Simulation summary

[HSE06] BaCuInS3 in Cmcm: calculated band gap = 1.4 eV
[HSE06] Li2La8Si6O24(O2) in P-6, No. 174: calculated band gap = 5.0 eV
[HSE06] AsSe2 in P21/c: calculated band gap = 1.7 eV
[r2SCAN] BaSrCaMoO6 in F-43m, No. 216: calculated band gap = 2.5 eV
[r2SCAN] GdIn12Al3F24 in Fmmm, No. 69: calculated band gap = 3.0 eV
[HSE06] BiMgSbO6 in P42nm, No. 102: calculated band gap = 2.0 eV
[DD-r²SCANH with spin-orbit coupling] Al3TaN4 in P63mc, No. 186: calculated band gap = 1.1 eV
[HSE06] ZnAlP3 in Pnn2, No. 34: calculated band gap = 1.9 eV
[HSE06+D3] AlGeSe in R-3m, No. 166: calculated band gap = 1.1 eV
[HSE06] BiInSn2O8 in Immm, No. 71: calculated band gap = 1.3 eV
[DD-r²SCANH with spin-orbit coupling] scheelite SrWO4: calculated band gap = 7.5 eV
[HSE06] LuCuSe2 in P3m1: calculated band gap = 2.1 eV
[HSE06+D3] W4(N2H)(N3)23 in P1, No. 1: calculated band gap = 1.8 eV
[r2SCAN] V3CP in Cmcm, No. 63: calculated band gap = 0.0 eV
[G0W0 with spin-orbit coupling] AgAu2Sc2InO6 in C2/m, No. 12: calculated band gap = 2.0 eV
[G0W0 with spin-orbit coupling] Ca4AgAsSe2 in I4/mmm, No. 139: calculated band gap = 2.5 eV